Computed values

According to r2SCAN+rVV10, a Cl atom (bonded to Zr) of intact adsorbed ZrCl4 on clean (001)-oriented monoclinic HfO2 surface (areal coverage of 0.95 per square nanometer) (remark: the surface is metastable, as it has a lower form; partly dissociated, with a bond stretched by over 18%; a bond of the surface opens) has a bond length Cl-Zr of 2.37 Å and a height above the adsorbate-free surface's top heavy atom of 3.8 Å.